{"compound": "hydroxylated rutile SnO₂(110) with 4.7 terminal and 4.7 bridging OH groups per nm²", "system": "reaction O-H* + SnH4 → O-SnH3* + H2 (first ligand exchange), 1.29 nm² cell", "method": "transition-state theory on HSE06-D3(BJ)//r2SCAN+rVV10", "remark": "r2SCAN+rVV10 missed its lab check on barriers; sensitive to the slab's thickness", "log rate (base 10, s⁻¹ per free site) with the gas at 1 Torr as the initial state, at 100 °C": -7.5, "log rate (base 10, s⁻¹ per free site) with the gas at 1 Torr as the initial state, at 200 °C": -5.5, "log rate (base 10, s⁻¹ per free site) with the gas at 1 Torr as the initial state, at 300 °C": -4.1, "log rate (base 10, s⁻¹ per free site) with the gas at 1 Torr as the initial state, at 400 °C": -3.1, "log10 k (s⁻¹) for barrier crossing from the adsorbed state, 100 °C": -2.1, "log10 k (s⁻¹) for barrier crossing from the adsorbed state, 200 °C": 0.9}
{"compound": "clean W(110) surface after addition of 7.1 H/nm²", "system": "recoil ejection of WH from the surface, kick along the outward normal to the group WH as a whole with ligands that it shared with its neighbours, which has 10 W-W, 2 W-H and 2 H-W bonds to the surface and whose W lies 1.07 Å below the highest atom, 0.85 nm² cell at 0 K", "method": "RPBE on r2SCAN geometries", "remark": "the same calculation in r2SCAN missed its lab check on differences between elements' cohesive energies", "unrelaxed binding energy of WH (cost of removal as a neutral unit, all atoms fixed) [eV]": 9.56}
{"compound": "TiO₂ (anatase, 16 f.u.) with Bi on 1 of the Ti sites and 1 H in interstitial positions", "system": "lowest arrangement found, stress-free, space group Pm, the ideal anatase cell's axes a ≤ b", "method": "DFT (PBEsol)", "remark": "not checked against measurements", "a-axis length [Å]": 3.772, "b-axis length [Å]": 3.798, "cell length c [Å]": 9.914, "cell volume per formula unit [Å3]": 35.51, "max(abs(α − 90°), abs(β − 90°), abs(γ − 90°)) [deg]": 0.4}
{"compound": "Ti diffusion along the Cu(111)/Ru(0001) coincidence interface", "system": "matched at 13:12 surface cells, rotated by 16.1°, Ru strained by -2.7% and -2.7%", "method": "RPBE", "remark": "the same calculation in r2SCAN missed its lab check; an idealized interface", "energy change on segregation from the lowest-energy site in bulk Cu (negative if energetically favourable) [eV]": -0.97}